La2Ni2Zn in #71 | r2SCAN+rVV10 | surface energy of the lowest termination of the easiest face: 0.93 J/m² | work function of the lowest termination of the easiest face: 2.40 eV
LaNiSi2 in #63 | r2SCAN | surface energy of the lowest termination of the easiest face: 1.23 J/m²
CoPSc2 in #38 | r2SCAN | surface energy of the lowest termination of the easiest face: 1.32 J/m²
Al2CoZr6 in #189 | r2SCAN | surface energy of the lowest termination of the easiest face: 1.76 J/m²
Cd2SnGeAs4 in I-4 | r2SCAN+rVV10 | surface energy of the lowest termination of the easiest face: 0.69 J/m²
Ba6O2Sn in #12 | r2SCAN+rVV10 | surface energy of the lowest termination of the easiest face: 0.25 J/m² | work function of the lowest termination of the easiest face: 2.72 eV
La2Pt3Si in #25 | r2SCAN+rVV10 | surface energy of the lowest termination of the easiest face: 1.24 J/m²
Bi2MnTi4 in #140 | r2SCAN | surface energy of the lowest termination of the easiest face: 0.54 J/m² | work function of the lowest termination of the easiest face: 4.57 eV
Gd2Co2Al in Immm | r2SCAN | surface energy of the lowest termination of the easiest face: 0.66 J/m²
La7Ni3 in P63mc | r2SCAN | surface energy of the lowest termination of the easiest face: 0.76 J/m²
Mo3W5 in #123 | r2SCAN+rVV10 | surface energy of the lowest termination of the easiest face: 3.45 J/m² | work function of the lowest termination of the easiest face: 4.61 eV
C5Nb4Ta in #71 | r2SCAN | surface energy of the lowest termination of the easiest face: 1.60 J/m² | work function of the lowest termination of the easiest face: 3.61 eV